- Hf(HI)(NH)I(ads) on HfN(100) with Hf/N termination: rev-vdW-DF2 (remark: the program warned about an electronic state; some starts fell apart, so it may be short-lived) Hf-N bond length within the adsorbate 1.97 Å, N-H bond length within the adsorbate 1.02 Å